First-principles data

Q: What does rev-vdW-DF2 give for substitutional Ta on the Si site 2.3 Å below the Mo/Si-terminated (110) surface of tetragonal MoSi2?
A: The Δz of Ta from the topmost clean-surface atoms (positive outward) is -2.10 Å, the off-site displacement of Ta is 0.17 Å, the Ta–Mo NN distance is 2.54 Å, the Ta–Si NN distance is 2.65 Å, the Bader effective charge of Ta is 0.86 e and the maximum atomic displacement d_max in the host is 0.28 Å.